Calculated properties

[r2SCAN] GeSi3O8 (C2): G = 36 GPa, E-modulus = 63 GPa